First-principles data

Crystal, Symmetry, Functional, Result
triclinic V2IrSe6, P-1, r2SCAN+rVV10, states at the Fermi level per eV per atom of its element (Ir 5d) 0.14; states at the Fermi level per eV per atom of its element (V 3d) 0.35; states at the Fermi level per eV per atom of its element (Se 4p) 0.25
tetragonal AlFe5V4, P4/mmm, r²SCAN, states at the Fermi level per eV per atom of its element (V 3d) 0.62; states at the Fermi level per eV per atom of its element (Fe 3d) 0.59; states at the Fermi level per eV per atom of its element (Al 3p) 0.11
tetragonal BiCo13La6, I4/mcm, r²SCAN, states at the Fermi level per eV per atom of its element (La 5d) 0.48; states at the Fermi level per eV per atom of its element (La 4f) 0.056; states at the Fermi level per eV per atom of its element (Co 3d) 0.71; states at the Fermi level per eV per atom of its element (Bi 6s) 0.013; states at the Fermi level per eV per atom of its element (Bi 6p) 0.12
hexagonal Mg3Sc3Y, P6_3/m, r²SCAN, states at the Fermi level per eV per atom of its element (Y 4d) 1.22; states at the Fermi level per eV per atom of its element (Sc 3d) 1.10
Ni9Zn2Ga, P4/mmm, r²SCAN, states at the Fermi level per eV per atom of its element (Ni 3d) 0.68; states at the Fermi level per eV per atom of its element (Zn 3d) 0.026; states at the Fermi level per eV per atom of its element (Ga 4s) 0.15; states at the Fermi level per eV per atom of its element (Ga 4p) 0.15
γ-CuTi-type AgZr, -, r²SCAN, states at the Fermi level per eV per atom of its element (Zr 4d) 0.71; states at the Fermi level per eV per atom of its element (Ag 4d) 0.032
tetragonal Fe5Si2B, I4/mcm, r²SCAN, states at the Fermi level per eV per atom of its element (Fe 3d) 0.98; states at the Fermi level per eV per atom of its element (Si 3p) 0.13; states at the Fermi level per eV per atom of its element (B 2p) 0.11
ZnPtAsO6, P-31c, r²SCAN, states at the Fermi level per eV per atom of its element (Zn 3d) 0.035; states at the Fermi level per eV per atom of its element (Pt 5d) 0.87; states at the Fermi level per eV per atom of its element (As 4s) 0.009; states at the Fermi level per eV per atom of its element (As 4p) 0.019; states at the Fermi level per eV per atom of its element (O 2p) 0.37
tetragonal GaRh4La2Ge3, P-4m2, r²SCAN, states at the Fermi level per eV per atom of its element (La 5d) 0.86; states at the Fermi level per eV per atom of its element (La 4f) 0.10; states at the Fermi level per eV per atom of its element (Rh 4d) 0.55; states at the Fermi level per eV per atom of its element (Ga 4s) 0.050; states at the Fermi level per eV per atom of its element (Ga 4p) 0.58; states at the Fermi level per eV per atom of its element (Ge 4s) 0.047
tetragonal Sn3Pt4TiLa2, P-4m2, r²SCAN, states at the Fermi level per eV per atom of its element (La 5d) 0.84; states at the Fermi level per eV per atom of its element (La 4f) 0.095; states at the Fermi level per eV per atom of its element (Ti 3d) 1.06; states at the Fermi level per eV per atom of its element (Pt 5d) 0.28; states at the Fermi level per eV per atom of its element (Sn 5s) 0.032; states at the Fermi level per eV per atom of its element (Sn 5p) 0.42
tetragonal diiron arsenide, P4/nmm, r²SCAN, states at the Fermi level per eV per atom of its element (Fe 3d) 0.47; states at the Fermi level per eV per atom of its element (As 4s) 0.022; states at the Fermi level per eV per atom of its element (As 4p) 0.28
FeNi, C2/m, r²SCAN, states at the Fermi level per eV per atom of its element (Fe 3d) 0.67; states at the Fermi level per eV per atom of its element (Ni 3d) 0.58
monoclinic AgBaN, C2/m, r2SCAN+rVV10, states at the Fermi level per eV per atom of its element (Ag 4d) 0.020; states at the Fermi level per eV per atom of its element (Ba 5d) 0.41; states at the Fermi level per eV per atom of its element (N 2p) 0.67
orthorhombic Zn7Cu5Mg, Imm2, r²SCAN, states at the Fermi level per eV per atom of its element (Cu 3d) 0.054; states at the Fermi level per eV per atom of its element (Zn 3d) 0.004
tetragonal Au2SrSi2, P4/nmm, r²SCAN, states at the Fermi level per eV per atom of its element (Sr 4d) 0.32; states at the Fermi level per eV per atom of its element (Au 5d) 0.13; states at the Fermi level per eV per atom of its element (Si 3p) 0.44
orthorhombic Fe25La2P12, Pbam, r²SCAN, states at the Fermi level per eV per atom of its element (La 5d) 0.20; states at the Fermi level per eV per atom of its element (La 4f) 0.077; states at the Fermi level per eV per atom of its element (Fe 3d) 0.59; states at the Fermi level per eV per atom of its element (P 3p) 0.12